Simulation summary

AgAl₅S₈ in F4̄3m, neutral Ag-on-S antisite defect (Ag_S) (next to 1 Ag and 3 Al), 28-atom cell, from the pure elements | PET-OMat-S (machine-learned potential) | formation energy 3.44 eV
SnSiGe₂ in R3m, neutral native Ge interstitial (Geᵢ), 28-atom cell, from the pure elements | rSCAN (remark: doubtful: it includes the strain energy of another functional's geometry) | formation energy 2.99 eV
Ti₃CN₂ in P3̄m1, neutral C monovacancy (V_C), 24-atom cell, from the pure elements | DFT-PBE | formation energy 1.07 eV
Al₂AsP in P4̄m2, neutral Al-on-As antisite defect (Al_As), 32-atom cell, from the pure elements | DFT (LDA) | formation energy 3.96 eV
KLiAgI₃ in Pmm2, neutral Li monovacancy (V_Li), 24-atom cell, from the pure elements | SevenNet-l3i5+D3(BJ) (machine-learned potential) | formation energy 2.24 eV
GeSi9 in Cm, neutral Si vacancy (site 2 of 9), 30-atom cell, Si-rich | SCAN (remark: doubtful: it includes the strain energy of another functional's geometry) | formation energy 4.26 eV
C14 Laves phase ZrRe₂, neutral Re monovacancy (V_Re) (site 1 of 2), 36-atom cell, Re-rich | DFT-PBEsol | formation energy 2.91 eV
GeSb₂SeTe₃, neutral Te monovacancy (V_Te) (next to 3 Ge and 3 Sb) in a sheet, 28-atom cell, from the pure elements | DFT-PBEsol (remark: doubtful: it includes the strain energy of another functional's geometry) | formation energy 1.73 eV
In3GaAs4 in P-43m, neutral As-on-In antisite, 32-atom cell, from the pure elements | DFT-PBE | formation energy 1.52 eV
NbMoS₂Se₂ in P6̄m2, neutral Nb-on-Mo antisite defect (Nb_Mo), 24-atom cell, from the pure elements | DFT (LDA) (remark: doubtful: it includes the strain energy of another functional's geometry) | formation energy -0.52 eV
RuCuAl₂ in Cmmm, neutral Ru-on-Cu antisite defect (Ru_Cu) (next to 8 Al, 3 Cu and 3 Ru), 32-atom cell, from the pure elements | PET-OMAD-S (machine-learned potential) | formation energy -0.68 eV
alumotantite (aluminum tantalate), neutral Ta monovacancy (V_Ta), 48-atom cell, from the pure elements | DFT-r2SCAN | formation energy 18.49 eV